Simulation summary

## CaTl2Se2 (space group Ibam, #72)
r²SCAN+rVV10 results
volumetric mass density: 6.41 g/cc
formation energy ΔEcp relative to the most competing phases: 217 meV/atom
cohesive energy: 3.44 eV/atom

## GaDyO3 (space group Pnma, #62)
r2SCAN meta-GGA results
volumetric mass density: 8.48 g/cc
formation energy ΔEcp relative to the most competing phases: 25 meV/atom

## Ta2Nd2O7Cl2 (space group C2/m, #12)
HSE06 hybrid DFT results
volumetric mass density: 7.24 g/cc
formation energy ΔEcp relative to the most competing phases: -8 meV/atom

## AlRe3Hf4 (space group Pmmm, #47)
r2SCAN meta-GGA results
volumetric mass density: 15.27 g/cc
formation energy ΔEcp relative to the most competing phases: 17 meV/atom
cohesive energy: 6.87 eV/atom
N(EF): 0.67 per eV per atom

## ScCu2YTe4 (space group P3m1, #156)
r²SCAN+rVV10 results
volumetric mass density: 6.00 g/cc
formation energy ΔEcp relative to the most competing phases: 37 meV/atom
cohesive energy: 4.30 eV/atom

## LaCrSb3 (space group Pbcm)
r²SCAN+rVV10 results
volumetric mass density: 7.13 g/cc
formation energy ΔEcp relative to the most competing phases: 25 meV/atom
cohesive energy: 3.93 eV/atom
N(EF): 0.43 per eV per atom

## mawbyite (PbFe2As2O10H2)
r²SCAN+U results
volumetric mass density: 5.30 g/cc
formation energy ΔEcp relative to the most competing phases: 7 meV/atom
observed: PbFe2As2O10H2 (carminite, Cccm): density 5.22 g/cm³

## Zn3Ir4Si (space group I4/mmm, #139)
r2SCAN meta-GGA results
volumetric mass density: 15.51 g/cc
formation energy ΔEcp relative to the most competing phases: 3 meV/atom
N(EF): 0.23 per eV per atom

## MnBe35Se36 (space group Cm, #8)
r2SCAN meta-GGA results
volumetric mass density: 4.11 g/cc
formation energy ΔEcp relative to the most competing phases: 89 meV/atom
cohesive energy: 4.00 eV/atom

## Sr3B2O6 (space group R-3c, #167)
r2SCAN meta-GGA results
volumetric mass density: 4.26 g/cc
formation energy ΔEcp relative to the most competing phases: -80 meV/atom
cohesive energy: 6.26 eV/atom

## CdCu2SiTe2S2 (space group C2, #5)
r2SCAN meta-GGA results
volumetric mass density: 5.25 g/cc
formation energy ΔEcp relative to the most competing phases: 59 meV/atom
cohesive energy: 3.39 eV/atom

## Ga3Hg8Cu4AgS16 (space group I-4, #82)
r2SCAN meta-GGA results
volumetric mass density: 6.28 g/cc
formation energy ΔEcp relative to the most competing phases: 43 meV/atom
cohesive energy: 2.81 eV/atom
N(EF): 0.30 per eV per atom

## VCrCo6 (space group P-6m2)
r2SCAN meta-GGA results
volumetric mass density: 8.65 g/cc
formation energy ΔEcp relative to the most competing phases: 95 meV/atom
cohesive energy: 4.51 eV/atom
N(EF): 0.75 per eV per atom

## Ga2InP3 (space group Cc, #9)
r2SCAN meta-GGA results
volumetric mass density: 4.38 g/cc
formation energy ΔEcp relative to the most competing phases: 15 meV/atom
cohesive energy: 3.50 eV/atom

## CoSi4 (space group I4/mmm)
r2SCAN meta-GGA results
volumetric mass density: 4.08 g/cc
formation energy ΔEcp relative to the most competing phases: 130 meV/atom
cohesive energy: 4.79 eV/atom
N(EF): 0.22 per eV per atom

## Gd2Ge2O7 (space group P1, #1)
r2SCAN meta-GGA results
volumetric mass density: 6.63 g/cc
formation energy ΔEcp relative to the most competing phases: 8 meV/atom
cohesive energy: 6.02 eV/atom
observed: Gd2Ge2O7 (phase not stated): density 6.7 g/cm³